First-principles data

According to HISS, a Re_Hf center in m-HfO2 (net spin 1 μB at charge +2 and 2 μB at charge +1) (remark: such values missed their lab check) has a Franck–Condon relaxation energy in charge state +2 after a vertical transition from charge state +1 of 1.03 eV, a Huang–Rhys factor S for relaxation in charge state +2 from the geometry of charge state +1 of 22, an energy of the effective phonon mode at charge +2, 1D configuration coordinate for the +2/+1 transition of 40 meV, a Franck–Condon relaxation energy in charge state +1 after a vertical transition from charge state +2 of 1.10 eV, a Huang–Rhys factor S for relaxation in charge state +1 from the geometry of charge state +2 of 24 and an energy of the effective phonon mode at charge +1, 1D configuration coordinate for the +2/+1 transition of 39 meV.
At the r²SCAN level, a Rh_i center in beta-Si3N4 (net spin 2 μB at charge +1 and 1 μB at charge 0) (remark: such values missed their lab check) shows a Franck–Condon relaxation energy in charge state +1 after a vertical transition from charge state 0 of 1.12 eV, a Huang–Rhys factor S for relaxation in charge state +1 from the geometry of charge state 0 of 41, an energy of the effective phonon mode at charge +1, 1D configuration coordinate for the +1/0 transition of 23 meV, a Franck–Condon relaxation energy in charge state 0 after a vertical transition from charge state +1 of 0.81 eV, a Huang–Rhys factor S for relaxation in charge state 0 from the geometry of charge state +1 of 31 and an energy of the effective phonon mode at charge 0, 1D configuration coordinate for the +1/0 transition of 20 meV.
According to HSE, the (S_Si + V_Si) complex in Si (net spin 1 μB at charge +1 and 0 μB at charge 0) (remark: the spin is unsure; such values missed their lab check) has a Franck–Condon relaxation energy in charge state +1 after a vertical transition from charge state 0 of 0.29 eV, a Huang–Rhys factor S for relaxation in charge state +1 from the geometry of charge state 0 of 18, an energy of the effective phonon mode at charge +1, 1D configuration coordinate for the +1/0 transition of 16 meV, a Franck–Condon relaxation energy in charge state 0 after a vertical transition from charge state +1 of 0.27 eV, a Huang–Rhys factor S for relaxation in charge state 0 from the geometry of charge state +1 of 17 and an energy of the effective phonon mode at charge 0, 1D configuration coordinate for the +1/0 transition of 16 meV.